Computed values

Within PBE0-D3(BJ)//ωB97X-D3(BJ), the gas-phase dissociative ionization e⁻ + HfCp2(OH)2 → HfCp2(OH) + OH⁺ + 2 e⁻ (remark: not checked against measurements) is found to have an Eth (thermochemical, 0 K) of 17.61 eV. Within ωB97M-V//ωB97X-D3(BJ), the ionizing collision of an electron with a free ZrF3 molecule producing ZrF2 + F⁺ + 2e (remark: not checked against measurements; a ground state's spin is unsure) is found to have an Eth (thermochemical, 0 K) of 24.37 eV. Within ωB97M-V//ωB97X-D3(BJ), dissociative electron attachment to gas-phase As(O)H2 yielding AsH2⁻ + O (remark: not checked against measurements) is found to have an Eth (thermochemical, 0 K) of 2.07 eV. Within B2GP-PLYP-D3(BJ)//ωB97X-D3(BJ), the gas-phase dissociative electron attachment e⁻ + Ru(CO)3(tBu-dad) → Ru(CO)3 + tBu-dad⁻ (tBu-dad: 1,4-di-tert-butyl-1,4-diazabutadiene) (remark: not checked against measurements; spin-contaminated) is found to have an Eth (thermochemical, 0 K) of 2.47 eV. dissociative electron attachment to gas-phase SiOCl2 yielding O⁻ and SiCl2 was studied in B2GP-PLYP-D3(BJ)//ωB97X-D3(BJ) (remark: not checked against measurements), where its Eth (thermochemical, 0 K) equals 4.09 eV. Within PBE0-D3(BJ)//ωB97X-D3(BJ), the gas-phase dissociative electron attachment e⁻ + SnMe3(dmae) → SnMe3 + dmae⁻ (dmae: 2-dimethylaminoethoxo) (remark: not checked against measurements) is found to have an Eth (thermochemical, 0 K) of 1.77 eV. Within PBE0-D3(BJ)//ωB97X-D3(BJ), the gas-phase dissociative electron attachment e⁻ + InHMeCl → InMeCl⁻ + H (remark: not checked against measurements) is found to have an Eth (thermochemical, 0 K) of 0.75 eV. Within r2SCAN-D4//ωB97X-D3(BJ), the gas-phase electron–BFCl collision process yielding the BCl⁺ fragment ion, a neutral F atom and 2 free electrons (remark: not checked against measurements) is found to have an Eth (thermochemical, 0 K) of 15.32 eV. the ionizing collision of an electron with a free BHI molecule producing BH + I⁺ + 2e was studied in CCSD(T)//ωB97X-D3(BJ) (remark: not checked against measurements), where its Eth (thermochemical, 0 K) equals 12.91 eV. Br⁻ formation from gaseous CoOBr2 by electron-induced ion-pair dissociation, leaving a rearranged CoOBr⁺ fragment was studied in CCSD(T)//ωB97X-D3(BJ) (remark: not checked against measurements; some of this molecule's thresholds have a large triples correction), where its Eth (thermochemical, 0 K) equals 8.52 eV. Within CCSD(T)//ωB97X-D3(BJ), the gas-phase dissociative ionization e⁻ + Mn(EtCp) → Mn⁺ + EtCp + 2 e⁻ (remark: not checked against measurements) is found to have an Eth (thermochemical, 0 K) of 9.90 eV. the gas-phase dissociative electron attachment e⁻ + iPrCpH → C8H11⁻ (SMILES C[C](C)C1=CC=CC1) + H (parent molecule: 1-isopropylcyclopentadiene) was studied in PBE0-D3(BJ)//ωB97X-D3(BJ) (remark: not checked against measurements), where its Eth (thermochemical, 0 K) equals 2.65 eV.